First-principles data

Compound & System & Method & Remark & C 1s binding energy (referenced to the vacuum level of the adsorbate-free surface, calibrated to one measured line) [eV] \\
\hline
silanol-terminated SiO$_{2}$ (α-cristobalite, (101) face) with 4.9 single ≡Si–OH sites per nm² & C atom (in C4H11O2Si; bonded to 2 H, O and C; one of 2 alike) of the adsorbed product of the step O-Si(OEt)3* → O-SiH(OEt)2* + MeCH=O (earlier: Si(OEt)4 binds at O-H and loses OEt as EtOH), 0.61 nm⁻² coverage & r2SCAN ΔSCF on r2SCAN+rVV10 geometries & its lab check passed, but had no case like this; the product may have lower forms & 292.36 \\